First-principles data

amorphous multicomponent oxide with In, Ga and Zn cations in a mole ratio of 4:2:3, O atom (bonded to 1 In and 3 Zn; to 1 In, 1 Ga and 2 Zn without the defect; 3.92 Å from the defect) at an O vacancy holding two H (charge +2; as one H on metal and a hydroxyl; the missing O was bonded to 1 In, 1 Ga and 2 Zn; nearest metals Ga at 1.8 Å, Zn at 2.1 Å, In at 2.5 Å, Zn at 2.9 Å and Zn at 3.5 Å) / r²SCAN (remark: such values missed their lab check; a learned potential made the glass; the sign means little, as η is near 1) / quadrupole coupling C_Q of ¹⁷O: -1.80 MHz / field-gradient asymmetry η: 0.91
amorphous InGaZnO4 (a-InGaZnO4), O atom (neighbours Ga at 1.87 Å (which has 4 O), Zn at 1.89 Å (4 O), Zn at 1.96 Å (4 O); 2.54 Å from the defect) at an O vacancy (charge 0; the missing O was bonded to 1 In and 3 Zn; nearest metals In at 1.6 Å, Zn at 1.8 Å, Zn at 2.2 Å, Zn at 2.6 Å and In at 3.2 Å) / r²SCAN (remark: such values missed their lab check; a learned potential made the glass) / quadrupole coupling C_Q of ¹⁷O: -4.32 MHz / field-gradient asymmetry η: 0.74
amorphous multicomponent oxide with In, Ga and Zn cations in a mole ratio of 1:3:6, O atom (bonded to 1 In and 3 Zn; 3.49 Å from the defect) at an O vacancy (charge 0; the missing O was bonded to 2 Ga and 2 Zn; nearest metals Ga at 1.4 Å, Ga at 1.6 Å, Zn at 2.1 Å, Zn at 2.5 Å and Zn at 3.3 Å) / LAK on r2SCAN geometries (remark: such values missed their lab check; a learned potential made the glass) / quadrupole coupling C_Q of ¹⁷O: 2.19 MHz
amorphous multicomponent oxide with In, Ga and Zn cations in a mole ratio of 1:1:4, O atom (bonded to 1 Ga and 3 Zn; 3.93 Å from the defect) at interstitial H (charge +1; as a hydroxyl; nearest metals In at 2.5 Å, Zn at 2.5 Å, Zn at 2.5 Å, Zn at 2.7 Å and In at 2.8 Å) / r²SCAN (remark: such values missed their lab check; a learned potential made the glass; includes a lasting rearrangement of the glass) / quadrupole coupling C_Q of ¹⁷O: -2.56 MHz / field-gradient asymmetry η: 0.49